Simulation summary

1. Li single atom + V_Se(top) in free-standing 1T-HfSe2 monolayer, adatom arriving from the upper side, at its relaxed position: r2SCAN+rVV10 (remark: the spin state depends on the k-mesh) atomic moment of lithium by Hirshfeld analysis 0.00 μB, net magnetic moment (spin) 1 μB
2. La-substituted wurtzite AlN (8.33% cation-site substitution), (0001) layer biaxially strained by +3%, one Al44La4N48 quasirandom cell, no configurational averaging: DFT (LDA) (remark: the same calculation in r2SCAN+rVV10 missed its lab check) electromechanical coupling coefficient k_t² 17.0 %
3. amorphous Ga-Zn oxide (Ga:Zn = 1:2), Zn atom (bonded to 4 O; 3.97 Å from the defect) at interstitial H (charge -1; as a hydroxyl; nearest metals Ga at 2.3 Å, Zn at 2.3 Å, Zn at 2.4 Å, Zn at 2.6 Å and Zn at 2.7 Å): DFT-r2SCAN (remark: not checked against measurements; a learned potential made the glass; metals trap two of the electrons, and in HSE06 such forms are almost never as stable as charge +1; includes a lasting rearrangement of the glass; without the cell's charged background, about 0.2 eV higher per unit of positive charge; with the core hole its sign may differ) initial-state Zn 1s core-level shift (CLS) from the mean Zn binding energy in the defect-free film -0.08 eV, initial-state contribution to the Zn 1s binding energy shift, referenced to the same atom with no defect present -0.42 eV
4. HfO2, PKA on the O sublattice, monoclinic baddeleyite structure, axes a < b < c, β = 99°, bonded to 3 Hf, 192-atom cell at 0 K, kicked about 3° off the line of one of its bonds, away from that neighbour, 33° from pointing at a bonded neighbour, 112° from the c axis, on a line that passes 1.0 Å from the O atom 2.3 Å ahead, one trajectory after a recoil of 29.7 eV: DFT-r2SCAN (remark: not checked against measurements) trajectory maximum of E_pot − E_pot(perfect crystal) 21.47 eV
5. the reaction Ta(CH3)3Cl2* + AlCl2* → Ta(CH3)3Cl* + AlCl3* on Al-terminated Al3Ta(110): harmonic transition-state theory on r2SCAN+rVV10//rev-vdW-DF2 (remark: the same calculation in rev-vdW-DF2 missed its lab check on barriers; an adsorbed state has a lower form, perhaps behind a barrier; the barrier may be too low, as DFT didn't follow the whole path; no saddle, as the path falls straight to the products) log10(kf/s⁻¹) at 200 °C, per site at unit coverages 7.0, log10(kf/s⁻¹) at 300 °C, per site at unit coverages 7.6, log10(kf/s⁻¹) at 400 °C, per site at unit coverages 8.0
6. an isolated pair of neutral Sc and Rb atoms, lowest electronic state found, classical scattering by the repulsive part of the potential, by centre-of-mass energy: scalar-relativistic r2SCAN (remark: not checked against measurements) σm at 100 eV 4.36 Å², σm at 300 eV 2.54 Å², σm at 1000 eV 1.26 Å², σm at 3000 eV 0.606 Å²
7. the aqueous reaction H2O + Zr(OH)3(NHZrF3) → Zr(OH)3(NH2) + ZrF3(OH), undissociated molecules at 1 mol/L in pure water, no explicit solvent: r2SCAN-D4/SMD//B3LYP-D4 (remark: checked against only a few measurements) Gibbs free energy of reaction at 25 °C -67.0 kJ mol⁻¹
8. 2×1-reconstructed Si(001), otherwise H-terminated, reaction SiH2Cl* + H* → SiH2* + HCl(g) (elimination from an adsorbed fragment; the group's Cl leaves with the other site's H, and its Si atom bonds to that site) at neighbouring atoms of two dimers in one row (Si-SiH2Cl and Si-H), in-plane supercell area 2.36 nm²: r2SCAN+rVV10 (remark: not checked against measurements) E_rxn to fully separated products 2.05 eV, reaction energy with products still adsorbed 1.85 eV, product desorption energy 0.20 eV
9. Sb-substituted wurtzite GaN (25% cation-site substitution), zero pressure, one Ga36Sb12N48 SQS: DFT (LDA) (remark: the same calculation in r2SCAN+rVV10 missed its lab check; the gap is narrow, which makes responses unsure) electronic dielectric constant in the basal plane 8.98, high-frequency dielectric constant parallel to the c axis 9.60
10. Ba-doped tetragonal (P42/nmc) Hf0.5Zr0.5O2 with Ba on 3.12% of cation sites and compensating vacancies on 1.56% of O sites, 0% biaxial strain relative to the polar phase's (111) plane, lowest-energy orientation for this phase, one Zr16Hf15BaO63 SQS cell: r2SCAN+rVV10 (remark: the tetragonal cell is distorted, and is tetragonal only on average) volume per cation 33.77 Å3, average biaxial film stress σf (compressive negative) 0.8 GPa
11. amorphous Ga-Zn oxide (Ga:Zn = 1:1), Zn atom (bonded to 4 O; 2.97 Å from the defect) at interstitial H (charge -1; as a hydroxyl; nearest metals Ga at 2.3 Å, Zn at 2.5 Å, Zn at 2.8 Å, Zn at 2.9 Å and Zn at 3.0 Å): HSE06 on r2SCAN geometries (remark: such values missed their lab check; a learned potential made the glass; metals trap two of the electrons, and in HSE06 such forms are almost never as stable as charge +1; includes a lasting rearrangement of the glass) ⁶⁷Zn quadrupole coupling C_Q (eQV_zz/h) 18.6 MHz
12. 0.25 ML O(hcp)/Ru(0001) in the (2×2) phase, reaction aniline → NHPh* + H* (by N-H scission, on the surface's metal atoms), in-plane cell area 1.01 nm²: RPBE//r2SCAN+rVV10 (remark: not checked against measurements) reaction energy from the separated reactants to the adsorbed products 0.44 eV
13. amorphous In-Ga-Zn oxide (In:Ga:Zn = 10:1:1), O atom (bonded to 2 In and 1 Ga; to 2 In, 1 Ga and 1 Zn without the defect; 3.13 Å from the defect) at an O vacancy (charge +2; the missing O was bonded to 3 In; nearest metals In at 2.4 Å, In at 2.6 Å, In at 2.9 Å, In at 2.9 Å and Zn at 3.2 Å): HSE06 on r2SCAN geometries (remark: such values missed their lab check; a learned potential made the glass; the sign means little, as η is near 1) ¹⁷O quadrupolar coupling constant C_Q 4.72 MHz
14. gas-phase dissociation NbCl4(SMe) → NbCl3(SMe) + Cl: r2SCAN-D4//ωB97X-D3(BJ) (remark: not checked against measurements) BDE(0 K) 3.11 eV
15. CH3CH2CH3 adsorbed on Si-terminated NiSi2(111): detailed balance with unit sticking on optB88-vdW//rev-vdW-DF2 (remark: the same calculation in rev-vdW-DF2 missed its lab check on binding energies) desorption rate constant at 200 °C, log10(k/s⁻¹) 11.8, desorption rate constant at 300 °C, log10(k/s⁻¹) 12.3, desorption rate constant at 400 °C, log10(k/s⁻¹) 12.6
16. amorphous InGaZnO4 (cooled at 3 K/ps), In atom (bonded to 5 O; 3.84 Å from the defect) at interstitial H (charge -1; as H on metal; nearest metals Zn at 1.7 Å, In at 1.8 Å, In at 2.8 Å, Ga at 3.3 Å and Zn at 3.5 Å): DFT-r2SCAN (remark: not checked against measurements; a learned potential made the glass; usually not the lowest form at this charge; without the cell's charged background, about 0.2 eV higher per unit of positive charge; with the core hole its sign may differ) initial-state In 1s core-level shift (CLS) from the mean In binding energy in the defect-free film 0.35 eV, initial-state contribution to the In 1s binding energy shift, referenced to the same atom with no defect present -0.20 eV
17. Pt at the coincidence interface of Cu(111) with bcc Ta(110), one impurity atom per 0.78 nm², near-coincidence match of 14:10 surface cells, in-plane rotation 10.2°, misfit accommodated by straining the tantalum 3.1% and -2.7%: DFT-r2SCAN (remark: this method missed its lab check; an idealized interface, with no sites tried inside the Ta; the conductor would break within itself first) Rice-Wang strengthening energy per solute atom (positive = strengthening, negative = embrittling), solute remaining on the Cu surface 0.55 eV, work of separation with solute minus that without, per area (solute on the Cu side of the fracture) 0.11 J/m2
18. 4H-SiC (space group P63mc), W_i center, 4H polytype, charge +3, spin 1/2, about Cs symmetry, nucleus: C with 3 Si at 1.87 to 1.97 Å and 1 W at 1.98 Å, 1.98 Å from the atom with the most spin: PBEsol on HSE06 geometries carbon-13 contact hyperfine coupling -0.91 MHz, ¹³C anisotropic hyperfine parameter b (A∥ = a + 2b) 12.0 MHz, integrated spin magnetization in the atom's Voronoi volume 0.122 electrons
19. rupture of the Si–N linkage of the Si(OH)2-NH moiety in a ring-shaped silicon nitride model cluster, Si(OH)2NH(SiH2NH)2, by the HF2⁻ ion in water, 3 additional explicit water molecules, 1 M etchant, associative mechanism: r2SCAN-D4/SMD//B3LYP-D4 (remark: this method missed its lab check; the change with temperature is unreliable; ωB97M-V's Si-N barriers are far below those from measured etch rates) log10 of the per-bond transition state theory rate in s⁻¹ at 80 °C in 1 M etchant 3.6
20. a free-standing (-111) film of 5 cation layers cut from monoclinic (P21/c) Hf0.5Zr0.5O2, Hf and Zr in alternate planes, with 1 HCl taken up on each face per 44 Å² cell: PBEsol on r2SCAN+rVV10 geometries (remark: not checked against measurements; sensitive to the arrangement of H) absolute electrostatic potential energy difference between the vacuum regions on either side of the slab 0.03 eV
21. dissociative electron capture by gaseous GaClBr to give GaBr⁻ and atomic chlorine: r2SCAN-D4//ωB97X-D3(BJ) (remark: not checked against measurements) thermochemical reaction threshold ΔE(0 K) 1.86 eV
22. Ni2TaTeSe (space group Pnma), crystal structure from r2SCAN, cell edges b, a, c in order of increasing length: PBEsol + Boltzmann transport with a constant relaxation time (remark: the same calculation in r2SCAN missed its lab check on Hall coefficients for a constant mean free path; without dispersion, so weakly bound layers or chains may lie too far apart; a component's sign depends on the scattering that is assumed; so anisotropic that a polycrystal's value can lie far from the mean; numerically unsure, as it hardly conducts in one direction) weak-field ordinary Hall coefficient at 295 K with the magnetic field along the a axis -0.742 ×10⁻¹⁰ m³/C, low-field ordinary Hall constant at 295 K for a field applied along the b direction (positive if hole-like) 0.045 ×10⁻¹⁰ m³/C, ordinary weak-field Hall coefficient at 295 K with the field along the c axis (negative for electron-like carriers) 6.32 ×10⁻¹⁰ m³/C, ordinary Hall effect (OHE) coefficient averaged over orientations at 295 K (weak field, negative for electrons) 1.87 ×10⁻¹⁰ m³/C
23. a single Mo adatom on bare MgO(100): r2SCAN+rVV10 dTS(ad–O), shortest, lowest-barrier hop 2.97 Å, transition-state height above the clean surface's topmost atom, for the lowest-barrier hop 2.60 Å, Bader partial charge at the lowest-barrier hop's transition state -0.02 e, absolute Hirshfeld spin moment of the adatom at the saddle point of the easiest hop 5.51 μB
24. aluminum incorporated on the silicon sublattice at the [1-10]-axis (112) symmetric tilt grain boundary of C11b-phase MoSi2, 1.22 at/nm² of solute: LAK + Landauer transport (remark: the same calculation in r2SCAN missed its lab check on pure metals' clean boundaries; may not be converged; sensitive to the cell, as the crystal has few channels) segregation-induced change in GB specific resistance 4.5 fΩ m², specific resistance 20.8 fΩ m², average probability of electron reflection 70.8 %, ballistic Landauer conductance per unit area 0.03397 ×10¹⁵ S/m²
25. Hf0.5Zr0.5O2:Ba (Pca2₁, 9.38% cation-site substitution, 4.69% of O sites vacant for charge balance), zero pressure, one Zr15Hf14Ba3O61 SQS: r2SCAN+rVV10 (remark: a more distorted form of the stress-free polar phase is lower) average Bader charge per Ba atom 1.54 e, average Bader charge per Hf atom 2.71 e, average Bader charge per Zr atom 2.67 e, average Bader charge per O atom -1.35 e
26. single H trapped at an O vacancy in amorphous In–Ga–O with an In:Ga cation ratio of 2:1: DD-PBE0 (remark: a learned potential made the glass; not checked against measurements; in r2SCAN it would probably ionise first at some sites) std. dev. of the lowest single-hop energy barrier over sites, H migration among metal sites, charge state +1 0.66 eV, σ(Em,min) over sites, metal-bound H → OH, q = +1 0.35 eV
27. an antiparallel bilayer of PtS2 on H-MoTe2 in AbA BaC stacking, sites lettered from the bottom, anions in capitals, strained to a common lattice: optB86b-vdW (remark: not checked against measurements) VBM energy with the top-side vacuum level set to zero -5.399 eV, CB edge position vs. top vacuum level -4.774 eV
28. product complex of the gas-phase protolysis MoH2Cp2 + N2H4 → MoH(NH2NH)Cp2 + H2, S = 0: PBE0-D3(BJ)//ωB97X-D3(BJ) (remark: not checked against measurements) enthalpy at 298 K with respect to the infinitely separated reactants 164.7 kJ mol⁻¹
29. a-In2O3 with interstitial F, averaged over sites, Fermi level at EC, chemical potential from ½F2: DD-PBE0 (remark: a learned potential made the glass; not checked against measurements) ΔEf (charge -1) -3.02 eV
30. the gas-phase dissociative electron attachment e⁻ + WOF2 → WOF⁻ + F: B2GP-PLYP-D3(BJ)//ωB97X-D3(BJ) (remark: not checked against measurements; a ground state's spin is unsure) thermochemical reaction threshold ΔE(0 K) 4.40 eV
31. layered Ruddlesden-Popper perovskite Sr4Ti3O10, (001) film at -0.5% biaxial strain, space group Cmce: DFT-PBEsol (remark: not checked against measurements) lowest zone-centre optical mode frequency (34-atom cell, LO–TO splitting neglected) 51 cm^-1, highest optical phonon frequency at q = 0 (34-atom cell, no non-analytical correction) 826 cm^-1
32. the reaction Al(C2H5)(CH3)* → Al(CH3)* + C2H5* on Al-terminated Al3Ti(110): r2SCAN+rVV10//rev-vdW-DF2 (remark: the same calculation in rev-vdW-DF2 missed its lab check; no saddle, as the path falls straight to the products; the top lies below the separated reactants or products) activation energy along the proposed path, from the adsorbed reactant -0.02 eV